Computed values

## thallium metaborate [P41]
r2SCAN results
shear modulus: 14 GPa
Young's modulus: 34 GPa

## Ba4Sb4Te11 [Pnnm]
HSE06 results
calculated least direct gap: 1.18 eV

## β-gallium(II) sulfide [P63/mmc]
r²SCAN+D4 results
bulk modulus: 34 GPa
experiment: bulk modulus = 37 GPa

## TiGe [Cmcm]
r²SCAN+rVV10 results
mean surface energy of the equilibrium shape: 1.40 J/m²
share of the equilibrium shape on its main form of face: 76 %
flatness of the equilibrium shape: 1.009
elongation of the equilibrium shape: 1.16
sphericity of the equilibrium shape: 0.87
formation energy of a 5 nm particle: -0.463 eV per atom

## Pt15SiB16 [Cm]
r2SCAN results
calculated band gap: 0.0 eV

## Ru2MgLa2(11-1) surface [C2/c]
r2SCAN results
work function: 2.8 eV

## rhombohedral perovskite AlBiO3
the study of doping limits (r²SCAN+rVV10, against HSE06's band edges) results
n-type doping limit below the conduction-band bottom: 1.12 eV
p-type doping limit above the valence-band top: 0.82 eV

## Pd13Li3(111) surface [Amm2]
the study of adsorption in BEEF-vdW (on RPBE's structures) results
spread of the adsorption energy of H over BEEF-vdW's ensemble: 0.10 eV
spread of the adsorption energy of S over BEEF-vdW's ensemble: 0.20 eV
spread of the adsorption energy of H less that of S over BEEF-vdW's ensemble: 0.14 eV